Simulation summary

[hybrid DFT (HSE06)] Sr2SiCN4 (C2/m), B substituting for Si, 1 in 4: calculated gap between filled and empty levels = 1.461 eV, net spin moment of the cell = 1 μB, largest spin moment on one atom = 0.241 μB
[DFT (r2SCAN)] Fe5Al3 (Cmmm) (remark: doubtful: it relaxed to a cell whose proportions differ from the given one's by over 8%): density of states within about 0.4 eV of the Fermi level = 0.648 states/eV per atom, spin polarisation near the Fermi level = -43.12 %, largest spin moment on one atom = 2.811 μB, orbital moment of the most magnetic element = 0.061 μB
[PBEsol+DMFT] NiPdCo3 (Cmcm, orthorhombic): largest lasting moment of a d shell in the paramagnet = 1.181 μB, largest instantaneous moment of a d shell = 1.734 μB, mass enhancement of the quasiparticles = 2.561
[vdW-DF2] Cu2CdGeTe4 (I-42m), Pb substituting for Cd, 1 in 5 (remark: doubtful: it includes the strain energy of another functional's geometry): substitution energy = 0.36 eV
[MACE-MPA-0 (machine-learned potential)] NiPd3S4 (P42/m, tetragonal): elastic constant C44 = 21.77 GPa, Poisson's ratio (Hill average) = 0.377, longitudinal speed of sound in a polycrystal = 4.994 km/s, transverse speed of sound in a polycrystal = 2.222 km/s, elastic Debye temperature = 288.2 K
[DFT (PBEsol)] Ti3ScSr4O12 (Im-3m, cubic), neutral antisite Sr on the Ti sublattice (SrTi), vs. pure elements, 40 atoms/cell: formation energy = 10.55 eV
[MACE-MPA-0 (machine-learned potential)] InNiBi (F-43m), (110) surface, 6.7 Å film: surface energy = 0.54 J/m2
[DFT (PBEsol)] Pb6S3Se2Te (P-3m1, trigonal), neutral antisite Te on the Se sublattice (TeSe), vs. pure elements, 36 atoms/cell: formation energy = 0.48 eV
[DFT (r2SCAN)] Zn2Ca3Sr2 (P-1, triclinic), neutral Ca monovacancy (VCa) (4-fold site), vs. pure elements, 35 atoms/cell: formation energy = 1.25 eV
[DFT (r2SCAN)] Al5In2P2As5 (Cm, monoclinic), neutral As monovacancy (VAs) (site 4 of 5), 42 atoms/cell (remark: doubtful: the moment doesn't fit the electron count, so bands are partly filled on this k-mesh): net spin moment of the cell = 0.500 μB, largest spin moment on one atom = 0.065 μB
[HSE03] AlIn4Mg3Ba2 (P-4m2, tetragonal), Pb substitutional on In (PbIn) (site 3 of 3), 1 of 16 replaced: density of states within about 0.4 eV of the Fermi level = 0.380 states/eV per atom
[DFT (LDA)] (11-20) Zn2CdS2Se surface (R3m, rhombohedral), 9.8 Å slab: ionization energy = 5.94 eV
[DFT (LDA)] (100) SnGe2 surface (I-4m2, tetragonal), H-terminated 8.4 Å slab: ionization energy = 4.49 eV
[hybrid DFT (HSE06)] ThCrS3 (Pnma), (001) surface, 5.8 Å film (remark: not the ground state): largest spin moment on one atom = 3.372 μB
[DFT (r2SCAN)] (010) Fe4Mn surface (Fmmm, orthorhombic), 3.9 Å slab: net magnetic moment = 2.67 μB/atom
[DFT (r2SCAN)] Cr3Ru (P4/mmm), W substituting for Cr (13-fold site), 1 in 24 (remark: doubtful): density of states within about 0.4 eV of the Fermi level = 0.729 states/eV per atom, spin polarisation near the Fermi level = 48.64 %, net spin moment of the cell = 13.41 μB, largest spin moment on one atom = 2.056 μB
[DFT (PBEsol)] GaIn8 (I4/mmm, tetragonal) (remark: doubtful): density of states within about 0.4 eV of the Fermi level = 0.399 states/eV per atom
[hybrid DFT (HSE06)] (001) VZrGe surface (I4/mmm, tetragonal), 14.4 Å slab: calculated band gap = 0.00 eV
[TM] NaYTl2Cl6 (R-3), (10-10) surface, 8.7 Å film (remark: doubtful: it includes the strain energy of another functional's geometry): surface energy = 0.35 J/m2
[DFT (r2SCAN)] Zn2SeTe (Pmm2, orthorhombic), neutral antisite Te on the Zn sublattice (TeZn) (next to 4 Te), 24 atoms/cell (remark: doubtful): net spin moment of the cell = 0.222 μB, largest spin moment on one atom = 0.043 μB
[OFR2] Al5WNbTi (P4/mmm, tetragonal), Ta substitutional on W (TaW), 1 of 4 replaced: density of states within about 0.4 eV of the Fermi level = 0.510 states/eV per atom
[MEAM (force field)] TiNi8 (I4/mmm), (110) surface, 15.8 Å film: surface energy = 1.79 J/m2
[BEEF-vdW] (110) ZnCaTeO5 surface (C2/c, monoclinic), 10.1 Å slab: ionization energy = 6.35 eV
[DFT (PBEsol)] D019 SnTi3, Ni substitutional on Sn (NiSn), 1 of 6 replaced: density of states within about 0.4 eV of the Fermi level = 1.245 states/eV per atom